DFT results

Formula  Space group  System  Theory  Remark  Result
LaAuIn2  Cmcm  -  r²SCAN  -  Au NQCC (absolute value) 84.6 MHz; max. NQR freq. (Au) 43.6 MHz
RuPd7Pt4  P-3m1, No. 164  -  r²SCAN  -  T_C 182 K; magnetic transition temperature (MFA) 255 K
paracostibite (cobalt sulfoantimonide)  -  -  r2SCAN + SOC  The undoped crystal's own electrons and holes change the coefficient by 10 μV/K or more up to 10¹⁹ per cm³ at 600 K and up to 10²⁰ at 900 K, and the second set's often at heavier doping and lower temperature too. Those values, of which some even have their sign reversed, hang on the gap, and on giving electrons and holes the same relaxation time. r2SCAN usually makes a gap too narrow  Seebeck tensor component S_aa at room temperature without doping -103 μV/K; intrinsic S_bb(300 K) -338 μV/K; intrinsic S_bb(600 K) -75 μV/K; intrinsic S_bb(900 K) -32 μV/K
Nb2Co2GaBi  I-42d, No. 122  n-type carriers  HSE06 + SOC  -  Seebeck coefficient α for a doping density of 1e+18/cm³ at 900 K -719 μV/K; Seebeck coefficient α for a doping density of 1e+19/cm³ at 900 K -542 μV/K; Seebeck coefficient α for a doping density of 1e+20/cm³ at 900 K -346 μV/K; Seebeck coefficient α for a doping density of 1e+21/cm³ at 900 K -166 μV/K
a-Al2O3–InGaP2 interface  -  -  r²SCAN  a learned potential made the glass; this method failed its lab check  dielectric film density 3.015 g cm⁻³; insulator ε_∞ 2.713
I-42d ZnGeAs2(101) on I-42d AgInS2(101), fit 2  -  -  r2SCAN+rVV10  this method missed its lab check  ΔE_v (ZnGeAs2 relative to AgInS2) 0.35 eV; ΔE_c (ZnGeAs2 relative to AgInS2) 0.16 eV
La5InGe2  I4/mcm, No. 140  -  r²SCAN  -  Ge NQCC (absolute value) 23.0 MHz; max. NQR freq. (Ge) 3.57 MHz
MnPdAuZn  I-4m2, No. 119  -  r²SCAN  -  Pd NQCC (absolute value) 13.3 MHz; max. NQR freq. (Pd) 4.00 MHz; main component V_zz of the EFG tensor at Au 4.41 ×10²¹ V/m²; asymmetry parameter of the electric field gradient at Au 0.00; Au NQCC (absolute value) 58.4 MHz; max. NQR freq. (Au) 29.2 MHz
La2RuC  Immm, No. 71  -  r2SCAN+rVV10  -  Bader volume averaged over La sites 32.7 Å^3; Bader volume averaged over Ru sites 27.5 Å^3; Bader volume averaged over C sites 11.9 Å^3
YFeIr  Imma, No. 74  -  r2SCAN + SOC  -  magnetocrystalline anisotropy coefficient 2.33 MJ/m³; MAE 0.76 meV per magnetic atom; μ₀H_a 9.7 T; hardness parameter κ 2.83; theoretical (BH)_max 73 kJ/m³
CaLaAuTe3  P21/m, No. 11  197Au Mössbauer parameters  r2SCAN+rVV10  -  quadrupole splitting ΔE_Q of Au 1.15 mm/s; main component V_zz of the EFG tensor at Au 10.6 ×10²¹ V/m²; asymmetry parameter of the electric field gradient at Au 0.40
Bi4GeTe6S  P-3m1, No. 164  -  HSE06 + SOC  -  Seebeck coefficient S of the undoped material at room temperature -44 μV/K; Seebeck coefficient S of the undoped material at 900 K -39 μV/K